BeZn$_{2}$STe$_{2}$ in P6$_{3}$mc, No. 186, +1.5% biaxial strain parallel to (11$\bar{2}$0) by HSE12s -> calculated smallest direct gap 1.375 eV